DFT results

At the DFT-r2SCAN level, K₂RbErI₆ [R3] shows a formation energy from the elements of -1.9 eV per atom.
At the DFT-PBEsol level, calcium indium oxide [Fd3̄m] (-3.6% biaxial strain in the (001) plane, other dimensions held) (remark: without LO-TO splitting) shows a highest phonon wavenumber at q = 0 (without LO–TO splitting) of 638 cm⁻¹.
According to r2SCAN+SOC, InGa₂As₂Sb [Cm] has a calculated band gap of 0.0 eV.
At the DFT-PBEsol level, TiPd₃ [I4/mmm] shows a DOS within ~0.2 eV of E_F of 0.541 states/eV per atom and an average Fermi velocity of 3.458 10⁵ m/s.
At the vdW-DF2 level, Ru₂RhNiAl₄ [Pmm2] shows a volume of 14 Å³/atom.
At the PBEsol+D3(BJ) level, In₅GaP₅As [Pmm2] shows a calculated smallest direct gap of 0.368 eV.
According to SevenNet-l3i5+D3(BJ) (machine-learned potential), caesium azide [P4/mmm] has an elastic constant C44 of 2.63 GPa and a Hill-averaged Poisson ratio of 0.346.
At the rVV10+SOC level, CeNI [P4/nmm] shows a calculated smallest direct gap of 0.778 eV.
At the r2SCAN+SOC level, Rb2SCl6 [Fm-3m] shows an effective mass of electrons of 0.57 m_e.
At the HISS level, TiGeO4 [I-4m2] (-1.2% biaxial strain in the (110) plane) (remark: without LO-TO splitting) shows a highest phonon wavenumber at q = 0 (without LO–TO splitting) of 803 cm⁻¹.
At the HSE06+D3(BJ) level, Sn₃SeS₅ [R3] (-2.25% uniaxial strain along [11-20]) shows a calculated band gap of 1.9 eV.
At the rVV10 level, AgHSe [Aem2] (+1% biaxial strain in the (100) plane) shows a volume of 21 Å³/atom.
According to DFT-PBEsol, BaSrCdSb2 [Cm] has a formation energy from the elements of -0.9 eV per atom.
According to DFT-PBEsol, Hf₃TaCN₃ [P3m1] has a volume of 11 Å³/atom.
At the DFT-r2SCAN level, Zr₂N₂Te [P6₃/mmc] (+2% biaxial strain in the (0001) plane) shows a DOS within ~0.2 eV of E_F of 0.067 states/eV per atom, an energy relative to the unstrained structure of 11.13 meV/atom and a half-trace of the in-plane stress tensor (compression negative) of 5.123 GPa.
According to DFT-HSE06, CuSn₂Sb [R3m] (on the lattice of AuSn2Sb) has a DOS within ~0.2 eV of E_F of 0.460 states/eV per atom and an average Fermi velocity of 7.979 10⁵ m/s.
According to DFT-PBEsol, LaCuAuAg [R3m] has a lowest zone-center optical phonon frequency (negative if imaginary) of 69.76 cm⁻¹, an ab-plane electron-phonon resistivity at 300 K of 24.23 μΩ-cm, a phonon-limited resistivity along the c axis at 300 K of 56.48 μΩ-cm, an electron-phonon coupling strength λ of 0.434 and an electron mean free path at 300 K of 5.266 nm.
According to TM, MgCu2SiS4 [Pmn21] has a calculated smallest direct gap of 1.956 eV. Measurements on it find a band gap of 3.2 eV (orthorhombic).
According to r2SCAN+rVV10, ordered Mg₀.₂₅Zn₀.₇₅S₀.₅Se₀.₅ [Amm2] has a formation energy from the elements of -1.1 eV per atom.
At the DFT-PBEsol level, CuC2N2O2 [P-1] (remark: not the ground state) shows a maximum atom-resolved spin moment of 0.681 μ_B.
At the DFT-r2SCAN level, MgZnSn [P63/mmc] shows a volume of 20 Å³/atom.
According to N12, HfPdZn₄ [P4/mmm] has a volume of 15 Å³/atom.
According to HISS, Mg6SiSn [Amm2] (remark: doubtful: the k-mesh, or the interpolation on it, may be too coarse) has a DOS within ~0.2 eV of E_F of 0.258 states/eV per atom.
At the PET-OMat-S (machine-learned potential) level, ordered SrMnSn₀.₅Ge₀.₅ [Imma] (remark: not the ground state) shows a formation energy from the elements of -0.3 eV per atom.